First-principles data

iPrOH adsorbed on bare hexagonal La2O3(0001), coverage 0.83 per nm², intact by r²SCAN+rVV10 → shortest interfacial O-La bond, adsorbate O to substrate La 2.66 Å, shortest interfacial H-La bond, adsorbate H to substrate La 2.59 Å, shortest H-bond length, O-H···O, measured from the adsorbate's H to the acceptor O 1.66 Å, largest change in O-H bond length on adsorption 0.040 Å